Nb3V2N5 (niobium vanadium nitride) (space group P-6m2, #187), As_N (next to 3 Nb and 3 V), 1 in 20
functional: DFT (r2SCAN)
substitutional energy: 4.76 eV

Mg3Cu8In intermetallic (space group P3m1, #156), Ca_Mg (next to 12 Cu, 1 In and 3 Mg), 1 in 9
functional: BEEF-vdW
remark: doubtful: it includes the strain energy of another functional's geometry
substitutional energy: -0.12 eV

ordered CaSe0.25Te0.75 (space group Cmmm, #65), S_Se, 1 in 4
functional: DFT (PBEsol)
substitutional energy: -0.12 eV

La6IrCo intermetallic (space group R-3, #148), Ni_Co, 1 in 4
functional: MACE-MPA-0 (machine-learned potential)
substitutional energy: -0.14 eV

Sc4GeTe4 (space group C2/m), I substituting for Te (4-fold site), 1 in 24
functional: PET-OMAD-S (machine-learned potential)
substitutional energy: -0.44 eV

2H-NbS2 (space group P63/mmc), V substituting for Nb, 1 in 8
functional: r2SCAN+D3(BJ)
remark: doubtful: the cells may be in different spin or electronic states, so their differences needn't come from the stated change
substitutional energy: 0.32 eV

Ca9In3O2 (space group P-3m1), Sn substituting for In (site 2 of 2), 1 in 6
functional: DFT (r2SCAN)
substitutional energy: -0.97 eV

SrMg5Y4 (space group P4/mmm), La substituting for Y (next to 8 Mg and 6 Y), 1 in 16
functional: r2SCAN+SOC
remark: doubtful: it includes the strain energy of another functional's geometry
substitutional energy: 0.07 eV

monoclinic wolframite ScNbO4, S_O (next to 1 Nb and 2 Sc), 1 in 16
functional: hybrid DFT (HSE06)
substitutional energy: 4.42 eV

Sc2ZnGa intermetallic (space group P4/mmm, #123), Si_Ga, 1 in 8
functional: DFT (r2SCAN)
substitutional energy: 0.05 eV

ordered Rb0.5Na0.5MgP (space group P4mm, #99), Ba_Rb, 1 in 8
functional: AM05
remark: doubtful: it includes the strain energy of another functional's geometry
substitutional energy: -0.24 eV

β-PbO2, Ta_Pb, 1 in 8
functional: GAM
substitutional energy: -6.14 eV

melilite-type Sr2CuSi2O7, Li_Cu, 1 in 4
functional: DFT (r2SCAN)
substitutional energy: -1.84 eV

ordered W0.875Mo0.125 (space group R-3m, #166), Ta_Mo, 1 in 4
functional: AM05
remark: doubtful: it includes the strain energy of another functional's geometry
substitutional energy: -0.53 eV

6R-TaSe2 (space group R3m, #160), Cu_Ta (site 1 of 2), 1 in 8
functional: MACE-MPA-0 (machine-learned potential)
remark: doubtful: it includes the strain energy of another functional's geometry
substitutional energy: 2.62 eV

Sr2CdO3 (strontium cadmium oxide) (space group Imm2, #44), Zn_Cd, 1 in 5
functional: PET-OMAD-S (machine-learned potential)
substitutional energy: -0.32 eV